First-principles data

Cs2NpRb3S6 [C2/m] / r²SCAN+rVV10 / cell volume per atom 33.6 Å3/atom
C13H9BrF3N [P21/m] / r²SCAN+rVV10 / cell volume per atom 10.0 Å3/atom
Ir5Nb4Sb5 [I-4] / r2SCAN meta-GGA / cell volume per atom 21.1 Å3/atom
RbFe(SO4)2 [C2/m] / r²SCAN+U / cell volume per atom 14.5 Å3/atom